Calculated properties

At the r2SCAN+rVV10//rev-vdW-DF2 level, F/Ru(0001) adlayer system with atomic F (slab cell with a surface area of 1.02 nm²) (remark: at best metastable in rev-vdW-DF2; a forced packing, past saturation) shows an average formation energy per adsorbed species at 21.6 per square nanometre, relative to F2 in the gas phase of -2.16 eV.

According to rev-vdW-DF2, an adlayer of SiF on Mo(110) (1.12 nm² cell) (remark: lies above a mixture of thinner and denser layers in rev-vdW-DF2) has a Ē_f per adsorbate (θ = 5.3 nm⁻², zero of energy: HF(g), SiH4(g), H2(g)) of -2.61 eV.

At the optB88-vdW//rev-vdW-DF2 level, an adlayer of CH on Ni/Si-terminated NiSi(010) (axes b < a < c) (1.16 nm² cell) (remark: not checked against measurements) shows an average formation energy per adsorbed species at 0.9 per square nanometre, relative to CH4 and H2 in the gas phase of 0.87 eV, an average formation energy per adsorbed species at 3.5 per square nanometre, relative to CH4 and H2 in the gas phase of 0.90 eV, an average formation energy per adsorbed species at 5.2 per square nanometre, relative to CH4 and H2 in the gas phase of 1.06 eV and an average formation energy per adsorbed species at 6.9 per square nanometre, relative to CH4 and H2 in the gas phase of 1.19 eV.

According to optB88-vdW//rev-vdW-DF2, NH2-covered Si-terminated CoSi2(111) (slab cell with a surface area of 1.12 nm²) (remark: not checked against measurements; the surface itself rearranges; at best metastable in rev-vdW-DF2) has an average formation energy per adsorbed species at 13.5 per square nanometre, relative to NH3 and H2 in the gas phase of -0.35 eV.

At the RPBE//rev-vdW-DF2 level, an atomic oxygen overlayer on the Si/Ti-terminated (131) surface of C54-phase TiSi2 (a < b < c setting) (slab cell with a surface area of 1.11 nm²) (remark: not checked against measurements; the surface itself rearranges; lies above a mixture of thinner and denser layers in rev-vdW-DF2) shows an average formation energy per adsorbed species at 13.6 per square nanometre, relative to O2 in the gas phase of -3.35 eV.

At the rev-vdW-DF2 level, an adlayer of atomic C on Al-terminated NiAl(100) (1.0 nm² cell) (remark: not checked against measurements) shows an average formation energy per adsorbed species at 1.0 per square nanometre, relative to CH4 and H2 in the gas phase of 1.03 eV, an average formation energy per adsorbed species at 4.0 per square nanometre, relative to CH4 and H2 in the gas phase of 1.33 eV, an average formation energy per adsorbed species at 6.0 per square nanometre, relative to CH4 and H2 in the gas phase of 1.57 eV, an average formation energy per adsorbed species at 8.0 per square nanometre, relative to CH4 and H2 in the gas phase of 1.68 eV and an average formation energy per adsorbed species at 12.1 per square nanometre, relative to CH4 and H2 in the gas phase of 2.26 eV.

According to r2SCAN+rVV10//rev-vdW-DF2, Al adatom layer on Al/Ru-terminated RuAl(110) (slab cell with a surface area of 1.01 nm²) (remark: not checked against measurements; the slab's lower magnetic state isn't used) has an E_form per adsorbate (mean, 1.0 nm⁻², μ_Al = bulk Al) of -0.86 eV, an E_form per adsorbate (mean, 3.9 nm⁻², μ_Al = bulk Al) of -0.94 eV, an E_form per adsorbate (mean, 5.9 nm⁻², μ_Al = bulk Al) of -0.96 eV, an E_form per adsorbate (mean, 7.9 nm⁻², μ_Al = bulk Al) of -1.00 eV, an E_form per adsorbate (mean, 8.9 nm⁻², μ_Al = bulk Al) of -0.94 eV and an E_form per adsorbate (mean, 9.9 nm⁻², μ_Al = bulk Al) of -0.90 eV.

According to RPBE//rev-vdW-DF2, an adlayer of OH on Al/Co-terminated CoAl(110) (0.91 nm² cell) (remark: not checked against measurements; the surface itself rearranges; at best metastable in rev-vdW-DF2) has an average formation energy per adsorbed species at 15.4 per square nanometre, relative to H2O and H2 in the gas phase of -0.26 eV.